DFT results

NiSc2As (Amm2, no. 38) / r²SCAN / cell volume per atom 17.7 Å³ per atom
Na3SbS4 (I-43m) / r2SCAN with independent particles and HSE06's gap / independent-particle electronic dielectric constant 4.63 / Abbe number Vd 13.9 / variation of the optical absorption onset with polarisation 0.00 eV / maximum theoretical power conversion efficiency (PCE) of a solar absorber layer 500 nm thick 1.1 % / optical absorption coefficient α at 589 nm 0.00 per μm